Simulation summary

We ran DFT (PBE) on rhombohedral CdMgS2 [R3m, No. 160] (under biaxial strain of +1.5% in the (0001) plane, other dimensions fixed) and found that its ⟨dNN⟩ is 2.514 Å, its shortest center-to-vertex distance in the Cd coordination polyhedron is 2.575 Å and its longest Cd–neighbour distance in the first coordination sphere is 2.586 Å.

We ran DFT (PBE) on monoclinic YLuSi2O7 [C2, No. 5] (same cell size and shape as LuInSi2O7) and found that its ⟨dNN⟩ is 1.743 Å and its average Y-site bond length (6 nearest neighbors) is 2.252 Å.

When orthorhombic Mg6GaSb [Pmm2, No. 25] (same cell size and shape as Ag6GaSb) is calculated with DFT (PBEsol), the ⟨dNN⟩ is 2.854 Å and the average Mg-site bond length (12 nearest neighbors) is 2.919 Å.

We ran DFT-LDA on hexagonal MoSn2 [P6222, No. 180] (same cell size and shape as MoPb2) and found that its ⟨dNN⟩ is 2.931 Å and its average Sn-site bond length (14 nearest neighbors) is 3.230 Å.

We ran DFT (PBE) on Pt2GeSi [P21] (on the lattice of Ni2GeSi) and found that its ⟨dNN⟩ is 2.376 Å and its average first-shell bond length around the Pt site is 2.615 Å.

We ran PBE+D3(BJ) on WMo2ReSe8 [Pmm2] (+2% biaxial strain in the (010) plane, other dimensions held) and found that its ⟨dNN⟩ is 2.528 Å, its shortest center-to-vertex distance in the W coordination polyhedron is 2.540 Å and its longest W–neighbour distance in the first coordination sphere is 2.542 Å.

When orthorhombic AgNiCu2Al4 [Pmmm, No. 47] (under biaxial strain of +4.5% in the (001) plane, other dimensions fixed) is calculated with DFT (PBE), the ⟨dNN⟩ is 2.658 Å, the shortest center-to-vertex distance in the Ag coordination polyhedron is 2.783 Å and the longest Ag–neighbour distance in the first coordination sphere is 3.151 Å.

We ran DFT (PBE) on tetragonal Ca3Cu2O4Cl2 [I4/mmm, No. 139] (under biaxial strain of +1% in the (001) plane, other dimensions fixed) and found that its ⟨dNN⟩ is 2.268 Å, its shortest center-to-vertex distance in the O coordination polyhedron is 1.960 Å and its longest O–neighbour distance in the first coordination sphere is 1.960 Å.

We ran DFT (PBE) on a sheet of BiVTe3 (same cell size and shape as BiSbTe3) and found that its ⟨dNN⟩ is 2.915 Å, its separation of the outermost nuclei along the surface normal is 6.569 Å and its average V-site bond length (6 nearest neighbors) is 2.865 Å.

When monoclinic Sn2Si3 [Cm, No. 8] (under biaxial strain of +2% in the (001) plane, other dimensions fixed) is calculated with DFT (r2SCAN), the ⟨dNN⟩ is 2.515 Å, the shortest center-to-vertex distance in the Si coordination polyhedron is 2.407 Å and the longest Si–neighbour distance in the first coordination sphere is 2.652 Å.

We ran DFT (PBE) on rhombohedral Hg2BiBr [R3m, No. 160] (same cell size and shape as Hg2BiCl) and found that its ⟨dNN⟩ is 2.905 Å and its average Br-site bond length (4 nearest neighbors) is 3.124 Å.

We ran DFT (r2SCAN) on rhombohedral VNbCSi [R3m, No. 160] (same cell size and shape as TaNbCSi) and found that its ⟨dNN⟩ is 2.282 Å and its average V-site bond length (3 nearest neighbors) is 2.078 Å.